Calculated properties

We ran scalar-relativistic CCSD(T) on the N–I pair (neutral atoms, isolated) (lowest electronic state found, relative to the separate atoms) (remark: not checked against measurements) and found that its pair potential V(r) at r = 1.3 Å is 13.94 eV, its pair potential V(r) at r = 1.4 Å is 7.090 eV, its pair potential V(r) at r = 1.5 Å is 2.965 eV, its pair potential V(r) at r = 1.6 Å is 0.558 eV, its pair potential V(r) at r = 1.8 Å is -1.466 eV and its pair potential V(r) at r = 2 Å is -1.781 eV.

When the polar dissociation of an isolated RuO₂Br molecule to RuO₂⁺ and Br⁻ by electron impact is calculated with r2SCAN-D4//ωB97X-D3(BJ) (remark: not checked against measurements), the 0 K thermochemical limit for the reaction is 9.63 eV.

When outward H diffusion at Al₃Ta(110) (Al-terminated) (the most weakly bound atom of an adsorbed layer of 10.0 H atoms/nm² (7 per cell), with the others left on the surface, from its most stable site up to 2.15 Å deep to that on the surface, no tunneling) is calculated with r2SCAN+rVV10 + harmonic transition-state theory on rescaled rev-vdW-DF2 geometries and vibrations (remark: not checked against measurements), the rate constant at 200 °C expressed as log₁₀(k/s⁻¹) is 10.3, the rate constant at 300 °C expressed as log₁₀(k/s⁻¹) is 10.8 and the rate constant at 400 °C expressed as log₁₀(k/s⁻¹) is 11.1.

We ran LAK on r2SCAN geometries on a Zn atom (bonded to 4 O; to 3 O without the defect; 2.67 Å from the defect) at interstitial H (charge +1; as a hydroxyl; nearest metals Zn at 2.3 Å, Zn at 2.3 Å, Zn at 2.7 Å, Zn at 2.7 Å and Ga at 2.8 Å) in amorphous 2:1:3 indium-gallium-zinc oxide (remark: such values missed their lab check; a learned potential made the glass) and found that its ⁶⁷Zn NMR quadrupolar coupling parameter C_Q is 36.4 MHz.